Ta (P-421m)
functional: DFT (r2SCAN)
plasma frequency: 1.9 eV
Fermi velocity vF (rms): 0.16 ×10⁶ m/s
electron–phonon coupling-weighted log-average phonon energy ħω_log: 12 meV
Allen–Dynes root-mean-square phonon frequency ω2: 14 meV
EPC constant λ × second moment of the phonon energy ⟨ω²⟩: 130 meV²
median phonon energy weighted by α²F(ω)/ω: 13 meV
lab value: Ta (Im-3m): plasma energy 6.2 eV

YNi4As2 (P42/mnm)
functional: DFT (r2SCAN)
plasma frequency: 2.8 eV
Fermi velocity vF (rms): 0.25 ×10⁶ m/s
DOS at EF summed over both spin channels: 0.65 per eV per atom
total e–ph coupling constant: 0.26
transport electron-phonon coupling constant: 0.29
phonon energy at which the cumulative transport electron-phonon coupling reaches half its total: 18 meV

L10 PtZn
functional: PBEsol+SOC
plasma frequency: 7.1 eV
Fermi velocity vF (rms): 1.10 ×10⁶ m/s
DOS at EF summed over both spin channels: 0.22 per eV per atom
total e–ph coupling constant: 0.15
transport electron-phonon coupling constant: 0.16
phonon energy at which the cumulative transport electron-phonon coupling reaches half its total: 12 meV

pyrite-type platinum dibismuthide (Pa-3)
functional: DFT (r2SCAN)
plasma frequency: 3.4 eV
Fermi velocity vF (rms): 0.64 ×10⁶ m/s
electron–phonon coupling-weighted log-average phonon energy ħω_log: 8.9 meV
Allen–Dynes root-mean-square phonon frequency ω2: 11 meV
EPC constant λ × second moment of the phonon energy ⟨ω²⟩: 28 meV²
median phonon energy weighted by α²F(ω)/ω: 9.2 meV

Nb5Pd4As4 (I4/m)
functional: DFT-PBEsol
plasma frequency: 2.5 eV
Fermi velocity vF (rms): 0.27 ×10⁶ m/s
DOS at EF summed over both spin channels: 0.51 per eV per atom
total e–ph coupling constant: 0.51
transport electron-phonon coupling constant: 0.50
phonon energy at which the cumulative transport electron-phonon coupling reaches half its total: 15 meV

lanthanum ditelluride (Pma2)
functional: PBEsol+SOC
plasma energy ħω_p along a: 5.5 eV
c-axis plasma frequency: 0.72 eV

tantalum hemicarbide (Pnnm)
functional: DFT (r2SCAN)
plasma frequency: 3.3 eV
Fermi velocity vF (rms): 0.51 ×10⁶ m/s
electron–phonon coupling-weighted log-average phonon energy ħω_log: 22 meV
Allen–Dynes root-mean-square phonon frequency ω2: 36 meV
EPC constant λ × second moment of the phonon energy ⟨ω²⟩: 280 meV²
median phonon energy weighted by α²F(ω)/ω: 19 meV

L12 TaRh3
functional: DFT (r2SCAN)
plasma frequency: 5.6 eV
Fermi velocity vF (rms): 0.62 ×10⁶ m/s
DOS at EF summed over both spin channels: 0.46 per eV per atom
total e–ph coupling constant: 0.24
transport electron-phonon coupling constant: 0.24
phonon energy at which the cumulative transport electron-phonon coupling reaches half its total: 21 meV

Sc5Sb4Te (I4/m)
functional: DFT (r2SCAN)
plasma energy ħω_p along a: 3.1 eV
c-axis plasma frequency: 3.2 eV

Hf4GaGe (I422)
functional: PBEsol+SOC
plasma frequency: 3.5 eV
Fermi velocity vF (rms): 0.37 ×10⁶ m/s
electron–phonon coupling-weighted log-average phonon energy ħω_log: 14 meV
Allen–Dynes root-mean-square phonon frequency ω2: 15 meV
EPC constant λ × second moment of the phonon energy ⟨ω²⟩: 81 meV²
median phonon energy weighted by α²F(ω)/ω: 13 meV

Ni9Ge2S2 (I-4m2)
functional: DFT (r2SCAN)
plasma energy ħω_p along a: 3.2 eV
c-axis plasma frequency: 1.5 eV

SrPtSb (P-6m2)
functional: DFT (r2SCAN)
plasma frequency: 4.8 eV
Fermi velocity vF (rms): 0.72 ×10⁶ m/s
DOS at EF summed over both spin channels: 0.46 per eV per atom
total e–ph coupling constant: 0.52
transport electron-phonon coupling constant: 0.50
phonon energy at which the cumulative transport electron-phonon coupling reaches half its total: 7.3 meV

ordered Ba0.5Sr0.5GaSi (P-3m1)
functional: DFT (r2SCAN)
plasma frequency: 3.6 eV
Fermi velocity vF (rms): 0.58 ×10⁶ m/s
DOS at EF summed over both spin channels: 0.37 per eV per atom
total e–ph coupling constant: 1.55
transport electron-phonon coupling constant: 1.43
phonon energy at which the cumulative transport electron-phonon coupling reaches half its total: 4.8 meV

BaSrCuGeSi2 (Fmmm)
functional: DFT (r2SCAN)
plasma energy ħω_p along a: 1.8 eV
b-axis plasma energy: 1.2 eV
c-axis plasma frequency: 1.8 eV

HfTe4 (P4/mcc)
functional: PBEsol+SOC
plasma frequency: 2.3 eV
Fermi velocity vF (rms): 0.46 ×10⁶ m/s
electron–phonon coupling-weighted log-average phonon energy ħω_log: 9.5 meV
Allen–Dynes root-mean-square phonon frequency ω2: 12 meV
EPC constant λ × second moment of the phonon energy ⟨ω²⟩: 36 meV²
median phonon energy weighted by α²F(ω)/ω: 12 meV

BaPdSb2 (Cmcm)
functional: PBEsol+SOC
plasma frequency: 3.4 eV
Fermi velocity vF (rms): 0.63 ×10⁶ m/s
DOS at EF summed over both spin channels: 0.30 per eV per atom
total e–ph coupling constant: 0.38
transport electron-phonon coupling constant: 0.37
phonon energy at which the cumulative transport electron-phonon coupling reaches half its total: 8.6 meV

LaGa2Al2 (I4/mmm)
functional: DFT (r2SCAN)
plasma frequency: 5.3 eV
Fermi velocity vF (rms): 0.71 ×10⁶ m/s
electron–phonon coupling-weighted log-average phonon energy ħω_log: 15 meV
Allen–Dynes root-mean-square phonon frequency ω2: 20 meV
EPC constant λ × second moment of the phonon energy ⟨ω²⟩: 190 meV²
median phonon energy weighted by α²F(ω)/ω: 14 meV

LaAu3In4 (P4/mmm)
functional: DFT (r2SCAN)
plasma frequency: 5.4 eV
Fermi velocity vF (rms): 0.79 ×10⁶ m/s
DOS at EF summed over both spin channels: 0.43 per eV per atom
total e–ph coupling constant: 0.57
transport electron-phonon coupling constant: 0.54
phonon energy at which the cumulative transport electron-phonon coupling reaches half its total: 7.2 meV

V3GeC (Cmcm)
functional: DFT (r2SCAN)
plasma frequency: 3.1 eV
Fermi velocity vF (rms): 0.28 ×10⁶ m/s
electron–phonon coupling-weighted log-average phonon energy ħω_log: 25 meV
Allen–Dynes root-mean-square phonon frequency ω2: 34 meV
EPC constant λ × second moment of the phonon energy ⟨ω²⟩: 520 meV²
median phonon energy weighted by α²F(ω)/ω: 27 meV

Zr6N5 (C2/m)
functional: DFT (r2SCAN)
plasma frequency: 3.8 eV
Fermi velocity vF (rms): 0.45 ×10⁶ m/s
electron–phonon coupling-weighted log-average phonon energy ħω_log: 31 meV
Allen–Dynes root-mean-square phonon frequency ω2: 40 meV
EPC constant λ × second moment of the phonon energy ⟨ω²⟩: 910 meV²
median phonon energy weighted by α²F(ω)/ω: 27 meV

SmRhSn (P-62m)
functional: DFT (r2SCAN)
plasma frequency: 3.3 eV
Fermi velocity vF (rms): 0.31 ×10⁶ m/s
electron–phonon coupling-weighted log-average phonon energy ħω_log: 10 meV
Allen–Dynes root-mean-square phonon frequency ω2: 13 meV
EPC constant λ × second moment of the phonon energy ⟨ω²⟩: 140 meV²
median phonon energy weighted by α²F(ω)/ω: 12 meV

BaSc2Sb2O (P4/mmm)
functional: DFT (r2SCAN)
plasma energy ħω_p along a: 1.4 eV
c-axis plasma frequency: 2.4 eV

nickel monophosphide (Cmc21)
functional: DFT (r2SCAN)
plasma energy ħω_p along a: 2.0 eV
b-axis plasma energy: 2.1 eV
c-axis plasma frequency: 3.7 eV

TaW7 (P4/mmm)
functional: PBEsol+SOC
plasma frequency: 6.0 eV
Fermi velocity vF (rms): 0.79 ×10⁶ m/s
DOS at EF summed over both spin channels: 0.35 per eV per atom
total e–ph coupling constant: 0.19
transport electron-phonon coupling constant: 0.20
phonon energy at which the cumulative transport electron-phonon coupling reaches half its total: 21 meV